DFT results

| Crystal | Functional | Shortest bond from adsorbate N to surface Rh [Å] | N-H bond length within the adsorbate [Å] |
|---|---|---|---|
| NH₃* on Rh(111) | rev-vdW-DF2 | 2.14 | 1.02 |